Computed values

Q: What does DD-PBE0 give for Cs2Rb2AgAuP2 [C2]?
A: The theoretical band gap is 1.78 eV.

Task: estimate the r2SCAN meta-GGA result for LaFeAl4 [Pmma].
Answer: volume 18.2 Å³ per atom

Q: What does r2SCAN meta-GGA give for orthorhombic K₂PdSe₂ [Immm, #71]?
A: The lattice constant a is 3.771 Å, the lattice constant b is 7.429 Å, the lattice constant c is 9.689 Å, the density is 4.192 g/cm³ and the mean distance to the nearest neighbour is 2.846 Å.

Task: estimate the PET-OMat-S (machine-learned potential) result for tetragonal Cr₂Pd₉Zr [P4/mmm, #123].
Answer: volume 15.4 Å³ per atom

Task: estimate the DFT (PBEsol) result for tetragonal Al₂CSc₄SiZr₂ [I4/mmm, #139].
Answer: theoretical band gap 0.00 eV

Task: estimate the rVV10 result for triclinic C₁₈H₁₈Cl₂N₂O₂ [P1̄, #2] (remark: doubtful).
Answer: electron effective mass 2.40 electron masses

Task: estimate the GLLB-SC result for trigonal HfSe₆Zr₂ [P3̄1c, #163].
Answer: hole mass (harmonic mean over directions) 0.304 m_e

Q: What does HSE06 hybrid DFT give for trigonal CrCu₂GaO₄ [P3̄m1, #164] (magnetic moments in a 120° spiral)?
A: The magnetic moment is 0.00 μB per atom.